First-principles data

Na2ThAg2Se4 (C2/m), (001) surface, 20.8 Å film
functional: HSE06 hybrid DFT
computed band gap: 2.07 eV

SiN2 (Pa-3), Sn at the Si position (Sn_Si), 1-in-16 replacement
functional: MN15-L
computed widest gap near the Fermi level: 5.832 eV
computed gap between filled and empty levels: 5.832 eV